Simulation summary

With r²SCAN, we obtain for Cu2MnTe3 [Imm2] an incompressibility of 52 GPa.
Calculations on Na2ZrSe3 [C2/m] (gap: HSE06, wavelength: 589, thickness: 500) with an independent-particle absorption spectrum (r2SCAN, shifted to HSE06's gap) yield a calculated absorption onset offset E_onset − Eg of 0.42 eV, a real part of the complex refractive index at 589 nm of 2.98 and a birefringence at 589 nm of 0.363.
With PBEsol, we obtain for La2HgC2 [I4/mmm] a shear modulus of elasticity of 48 GPa and a tensile modulus of 122 GPa.
Calculations on NaSnS2 [R-3m] with r2SCAN+rVV10 yield an incompressibility of 49 GPa.
Calculations on the (010) surface of Ba3Ag3Cd8 [Immm] with r²SCAN (remark: perhaps lowered by a distortion) yield a surface energy σ of 0.60 J m-2.
With HSE06, we obtain for Tl2CeCu2Se4 [C2/m] a calculated Eg (direct) of 1.55 eV, a ρ of 7.16 g/cc and an E_compound − E_competing phases of 48 meV atom⁻¹.
With AMSET (on r2SCAN's bands), we obtain for GeO2 [Fdd2] a μe in the photodiode of 51.4 cm² V⁻¹ s⁻¹ and a hole drift mobility in the photodiode of 0.9 cm² V⁻¹ s⁻¹.
Calculations on Ca4Au5Ge3 [Cm] with r2SCAN+rVV10 yield a ρ of 8.98 g/cc, an E_compound − E_competing phases of 1 meV atom⁻¹, an atomization energy per atom of 4.10 eV per atom and a total DOS at the Fermi energy of 0.35 per eV per atom.
Calculations on B1 VC with linear response in PBEsol yield a λe-ph of 0.83.
With r²SCAN, we obtain for Ti3CrAl2 [Cmmm] a magnetization M of 0.00 μ_B/atom.
Calculations on Fe3Ge [Pm-3m] with r2SCAN+rVV10, from the optical spectrum yield a free-carrier plasma energy of 5.40 eV.
Calculations on ZrTa2C3 [P-3m1] with PBEsol yield an atomic volume of 11.5 Å3/atom.
With HSE06, we obtain for ZnAlON [Pca2_1] a formation enthalpy of -1.57 eV per atom.
With r²SCAN, we obtain for V3AlC2 [P6_3/mmc] a r2SCAN electron-phonon resistivity at 300 K in the lowest-resistivity direction, including any SOC correction of 18.10 μΩ·cm.
Calculations on the (170) surface plane of SrPdIn2 [Cmcm] with r2SCAN+rVV10 yield a surface energy σ of 0.90 J m-2.
Calculations on Na4WO5 [P-1] with r²SCAN yield an incompressibility of 70 GPa.
With r²SCAN, we obtain for ordered Mg0.5Zn0.5Ga [P4/mmm] a 300 K resistivity of 8-nm-wide square nanowires calculated with the r²SCAN functional of 15.7 μΩ·cm.
With harmonic phonons in HSE06 (as a correction to r2SCAN's, with PBEsol+U's Born charges), we obtain for MgNi4O8 [R-3m] an average phonon frequency (HSE06) of 453 cm^-1, a HSE06 zero-point energy of 84.3 meV atom⁻¹, a minimum phonon frequency over cell-doubling q-points from HSE06 (negative values denote imaginary frequencies) of 65 cm^-1, an upper limit of the phonon spectrum calculated with HSE06 of 709 cm^-1, a per-axis RMS thermal displacement of O atoms at 0 K from HSE06 of 0.0489 angstrom and an average O force constant calculated with the HSE06 hybrid functional of 274 N/m.
With r2SCAN, contact part, we obtain for Fe3NiAs4 [Pm] (element: Fe) a Fermi contact hyperfine field at Fe of 3.4 T.
With r2SCAN+rVV10, we obtain for K3LiP2O7 [C2221] a shear modulus of elasticity of 27 GPa and a tensile modulus of 67 GPa.
With r²SCAN, we obtain for the (100) surface plane of TiVCu [P4/nmm] an electron work function of 3.70 eV.
With HSE06, we obtain for PrPS [Pnma] (remark: 4f levels left out) a calculated VBM–CBM gap of 0.75 eV.
With r²SCAN, we obtain for ZnIn [P6_3/mmc] an atomic volume of 21.1 Å3/atom.
With r2SCAN+rVV10, we obtain for CdGa4As4S [R3m] a shear modulus of elasticity of 40 GPa and a tensile modulus of 100 GPa.
Calculations on CsPdSn [Pnma] with r2SCAN+rVV10 yield an atomic volume of 32.9 Å3/atom.
Calculations on La3BiO6 [Cmcm] with r²SCAN yield an incompressibility of 74 GPa.
Calculations on Zr2Hg [I4/mmm] with r²SCAN yield a ρ of 9.46 g/cc, an E_compound − E_competing phases of 32 meV atom⁻¹, an atomization energy per atom of 4.14 eV per atom and a total DOS at the Fermi energy of 0.97 per eV per atom.
With HSE06, we obtain for chalcopyrite-type NaPN2 a calculated Eg (direct) of 6.34 eV.
With r2SCAN+U, with HSE06's ε∞, we obtain for ZnNi9O10 [P-1] a max. Gamma-point phonon frequency (incl. LO/TO splitting) of 591 cm^-1.
Calculations on BaCu2SiS4 [I222] with r2SCAN+rVV10 yield a ρ of 4.02 g/cc, an E_compound − E_competing phases of 48 meV atom⁻¹ and an atomization energy per atom of 4.51 eV per atom.
With HSE06, we obtain for tetragonal BaTiO3 [P4mm] a calculated Eg (direct) of 3.89 eV, a bandgap calculated with spin–orbit coupling (SOC) of 3.37 eV, a ρ of 6.00 g/cc and an E_compound − E_competing phases of -26 meV atom⁻¹. Experimentally, it has a smallest direct gap of 3.05 eV (tetragonal, single crystal, 298 K, from k^2 extrapolation, optical absorption edge), a band gap of 3.2 eV (tetragonal, approximate) and a density of 6.02 g/cm³ (perovskite).
Calculations on Sc2SiTe [R-3m] (temperature: 300, mass of: Te, mass: 28.1) with Boltzmann equation in r2SCAN, with Te's mass set to 28.1 yield an average phonon linewidth-to-frequency ratio at 300 K from the r2SCAN Boltzmann transport equation with the mass of one element modified of 0.57 %, a relative coherence contribution to the lattice thermal conductivity at 300 K (BTE, r2SCAN, one element's mass changed) of 0.58 %, a r2SCAN BTE 4ph share of heat-carrying phonon scattering at T = 300 K with mass substitution on one element of 9.9 % and a phonon MFP at 50% κL accumulation at 300 K from the r2SCAN BTE with the atomic mass of one element modified of 29.9 nm.